DFT results

At the B2GP-PLYP-D3(BJ)//ωB97X-D3(BJ) level, the gas-phase dissociative ionization e⁻ + AlF3(SMe2) → AlF3 + Me2S⁺ + 2 e⁻ (remark: not checked against measurements) shows a thermodynamic threshold (T = 0 K) of 9.82 eV.
At the r2SCAN-D4//ωB97X-D3(BJ) level, the gas-phase dissociative ionization e⁻ + MoMe(CO)3 → MoMe(CO)2⁺ + CO + 2 e⁻ (remark: not checked against measurements) shows a thermodynamic threshold (T = 0 K) of 9.25 eV.
At the B2GP-PLYP-D3(BJ)//ωB97X-D3(BJ) level, the gas-phase DEA reaction AsH3 + e⁻ → AsH2⁻ + H (remark: not checked against measurements) shows a thermodynamic threshold (T = 0 K) of 1.90 eV.
At the ωB97M-V//ωB97X-D3(BJ) level, the dissociative attachment process e + CrO2H2 → H⁻ + CrO2H in the gas phase (remark: not checked against measurements; unsure, as CCSD(T) disagrees; the double hybrid and the other functionals disagree) shows a thermodynamic threshold (T = 0 K) of 1.34 eV.